DFT results

RuV2O7 (C2/c) was studied in r2SCAN+rVV10, where its maximum on-site magnetic moment equals 0.61 μ_B, its saturation magnetic polarisation Js equals 0.00 T and its energy by which FM order is favored over the best competing order equals -63 meV per magnetic atom.
Within an optimally tuned hybrid (PBE-based), BaB5O7N (P21) is found to have an optimally tuned αSR of 34.4 % and a spread of the WF selected for tuning of 0.82 Å².
Within r2SCAN+U, the (211) facet of Fe2O(O2)2 (I422) (remark: may be polar) is found to have an E_surf of 0.67 J m⁻².
Within r2SCAN meta-GGA, Er2Fe14Co3 (R-3m) is found to have a density of 8.41 g cm⁻³, a formation energy ΔEcp relative to the most competing phases of 34 meV per atom and a density of states at the Fermi level of 0.48 per eV per atom.
Within HSE06 hybrid DFT, YCu2O4 (C2/c) is found to have a calculated direct gap Eg^dir of 1.91 eV.
MgMn2MoO6 (R3) was studied in r2SCAN+U, where its maximum on-site magnetic moment equals 4.14 μ_B, its saturation magnetic polarisation Js equals 0.00 T and its energy by which FM order is favored over the best competing order equals -15 meV per magnetic atom.
Within r2SCAN meta-GGA, BaSnMoO6 (Pna21) is found to have an E_f of -2.31 eV/atom.
Pb3YbSn2S8 (P1) was studied in r2SCAN+rVV10, where its mean atomic volume equals 25.9 Å³ per atom.
Within r2SCAN meta-GGA, YbZnCl5 (P-1) is found to have a net magnetic moment μ of 0.00 Bohr magnetons per atom.
The (11-23) facet of La3MoO6 (R-3) was studied in r2SCAN+U (remark: may be polar), where its E_surf equals 1.05 J m⁻².
Th3P4-type Ti3N4 (I-43d) was studied in r2SCAN meta-GGA, where its net magnetic moment μ equals 0.00 Bohr magnetons per atom.
Within r2SCAN+rVV10, MgBeSe2 (P4/nmm) is found to have a density of 3.57 g cm⁻³, a formation energy ΔEcp relative to the most competing phases of 315 meV per atom and a cohesive energy Ec of 3.67 eV/atom.